Computed values

At the ωB97M-V with measured sublimation enthalpies and rev-vdW-DF2's formation energy of the solid level, the reaction Al(CH3CH(CH2)CH3)3(g) + RuCp2(g) → RuAl(s) + 2 CpH(g) + 3 CH3C(CH2)CH3(g) + 1/2 H2(g) (remark: this method missed its lab check) shows a heat of reaction at 298 K (ΔH) of 0.96 eV.

According to ωB97M-V with measured sublimation enthalpies, iridium deposition via IrF6(g) + 3 H2(g) → Ir(s) + 6 HF(g) (remark: this method missed its lab check) has a heat of reaction at 298 K (ΔH) of -7.48 eV.

At the ωB97M-V with measured sublimation enthalpies level, the reaction MoO2(acac)2(g) + 3 H2O(g) → Mo(s) + 1/2 C2H4(g) + 9 HCHO(g) (acac: acetylacetonate) (remark: this method missed its lab check) shows a heat of reaction at 298 K (ΔH) of 9.74 eV.

According to ωB97M(2) with measured sublimation enthalpies, the reaction Rh(EtCp)(cod)(g) + 15 (CH3)2NNH2(g) → Rh(s) + 15 CH3NCH2(g) + 15 HCN(g) + 51/2 H2(g) (cod: 1,5-cyclooctadiene) (remark: the same calculation in ωB97M-V missed its lab check) has a heat of reaction at 298 K (ΔH) of 20.56 eV.